DFT results

Compound  System  Functional  Shortest Re-Re bond length in the cluster [Å]  Nearest-neighbour distance to surface C [Å]  Overall charge state of the cluster from Bader charge analysis [e]  sum of the Hirshfeld spin moments of the cluster atoms [μ_B]  Adhesion energy from a single-point free-cluster reference at the supported geometry (positive if bound) [eV]
Re_4/Gr  lowest-energy structure lying parallel to the surface  r²SCAN+rVV10  2.27  2.23  1.05  0.0  1.89